DFT results

Sr_Al at the 180° domain wall parallel to (11-20) in hexagonal wurtzite AlN, armchair inversion domain boundary, defect charge state -1, one defect per 107 Å² of wall area, wall kept planar as it moves
functional: HSE06 on r²SCAN+rVV10 geometries
remark: not checked against measurements; uncorrected for its images' field, which can attract the wall
Ea for the wall step through the defect, easier direction: 1.923 eV
Eb (wall step through the defect, harder direction): 1.923 eV
highest overall energy barrier for domain-wall motion past the defect in the easier direction: 2.339 eV
overall activation energy for the domain wall to cross the defect, harder direction: 2.339 eV

Sc_Al–V_N complex at the 180° (10-10) domain wall in wurtzite AlN, zigzag IDB*, defect charge +1 e, positions (0.333, 0.667, 0) and (0.333, 0.667, -0.5) in fractions of the non-polar parent unit cell, 1 defect/93 Å² of domain wall, wall constrained to stay flat while moving
functional: HSE06 on r²SCAN+rVV10 geometries
remark: not checked against measurements; uncorrected for its images' field, which can attract the wall
Ea for the wall step through the defect, easier direction: 3.023 eV
Eb (wall step through the defect, harder direction): 3.345 eV
highest overall energy barrier for domain-wall motion past the defect in the easier direction: 3.353 eV
overall activation energy for the domain wall to cross the defect, harder direction: 3.554 eV